First-principles data

At the DFT (PBE) level, Va_Si⁰ in C54 titanium disilicide in Fddd (36-atom supercell at -3% (010) epitaxial strain) shows an average nearest-neighbor outward relaxation at the defect site of -0.035 Å and a largest displacement of a host atom of 0.127 Å.
According to DFT (PBE), Va_V⁰ in CaCl2-type vanadium dioxide (24-atom simulation cell) has an average nearest-neighbor outward relaxation at the defect site of 0.123 Å and a largest displacement of a host atom of 0.315 Å.